Calculated properties

4H-carborundum, Mg–Si complex ($\mathrm{Mg_{Si}}$–$\mathrm{Si_{C}}$), 4H polytype, charge +1, spin 1/2, on the hexagonal site of Si and the quasi-cubic site of C, about Cs symmetry, nucleus: Si with 3 Si at 2.30 to 2.47 Å, 2 C at 2.31 to 2.33 Å and 1 Mg at 2.46 Å, part of the defect and with the most spin by DD-PBE0 on HSE06 geometries (remark: this charge is never the stable one) → integrated spin magnetization in the atom's Voronoi volume 0.180 electrons
Br-passivated Si(001)-(2×1), neutral S atom on Si's site, periodic surface cell, 2.36 nm² by r2SCAN+rVV10 (remark: this method missed its lab check; includes a rearrangement of the surface; other bonds change too) → E$_{seg}$, 9th → 1st (outermost) layer (negative if favorable) 0.00 eV
HF$_2$⁻-mediated Si–Ge bond scission in the SiGe model cluster Si(GeH$_3$)(OH)$_2$-GeH$_3$ in water, microsolvated with 1 extra H2O, 1 mol·L⁻¹ etchant, associative (via adduct) by LC-ωPBE-D3(BJ)/SMD//B3LYP-D4 (remark: this method missed its lab check; with so few waters the barrier may be far off; ωB97M-V's barriers for Ge and SiGe are far above those from measured etch rates) → Gibbs energy of activation at 25 °C taken as the largest increase from the reactants or any preceding minimum 64.2 kJ/mol, common logarithm of the transition-state theory (TST) rate per bond per second in 1 molar etchant at 25 °C 1.5
W-doped Zn$_2$SnO$_4$ (P$_{4122}$), 12.5% W_Sn, 1.5×10²¹ cm⁻³, periodic charge-neutral doping, pristine r2SCAN lattice constants, SOC not included by DFT-r2SCAN (remark: not checked against measurements; dopant states pin the Fermi level, so the carrier count is an estimate) → Ē(third-lowest majority-spin W d level, CB) − E$_{VBM}$ 3.53 eV, bottom of the third-lowest majority-spin W d level in the conduction band (above the valence band edge) 3.49 eV, top of the third-lowest majority-spin W d level in the conduction band (above the valence band edge) 3.68 eV, occupation of the third-lowest majority-spin W d level in the CB 0.0 %, share on W of the third-lowest majority-spin W d level in the conduction band 72 %
elemental silicon (space group Fd-3m, cubic), Bi_Si at the vacancy-type Frank partial, Burgers vector 1/3⟨111⟩, line along ⟨110⟩, fault plane (111), core structure: 5/7 ring, with every atom fourfold, one defect per 15.4 Å of line by DFT-r2SCAN → shortest interatomic distance from Bi in the bulk crystal (charge state +1) 2.62 Å, Lowdin charge of Bi, bulk defect in charge state +1 0.31 e
bare TiSi$_2$ (001) substrate (C54 phase), surface Ti atom (bonded to 7 Si, and to N and Ti of the adsorbate; 0.2 Å above the adsorbate-free surface's top heavy atom) beside reacted Ti(NEtMe)4 (split into C9H24N3Ti (on Si and Ti) and C3H8N (on Ti)), at a coverage of 0.64/nm² by r2SCAN+rVV10 (remark: the thin slab distorts; the surface is metastable, as it has a lower form; other products may be lower) → shortest Ti-Si bond distance 2.68 Å, Ti-Si bond length (max) 2.82 Å, titanium–nitrogen bond distance to the adsorbate 1.98 Å, Ti–Ti(adsorbate) bond length 3.40 Å
decomposition of surface-bound HCOOH to surface-bound HCOO and H on Mo(321) with 7.2 coadsorbed Cl atoms per nm², cell cross-section 1.11 nm^2 by harmonic transition-state theory on RPBE//rev-vdW-DF2 (remark: the layer rearranges into a higher form than its reference, and a lower one may exist; the reactant is unbound in this method, so this means little) → lg(k$_{fwd}$/s⁻¹) at 200 °C 13.0, lg(k$_{fwd}$/s⁻¹) at 300 °C 13.1, lg(k$_{fwd}$/s⁻¹) at 400 °C 13.1
monoclinic HfO2 (space group P21/c), C on O's site next to Mg on Hf's site, charge 0, spin 1, on the O site with 3 Hf at a mean 2.08 Å, about C1 symmetry, nucleus: O with 4 Hf at 2.10 to 2.28 Å, 2.59 Å from the atom with the most spin by r2SCAN on HSE06 geometries (remark: the ground state is unsure) → ¹⁷O quadrupole coupling constant -0.93 MHz, integrated spin magnetization in the atom's Voronoi volume 0.045 electrons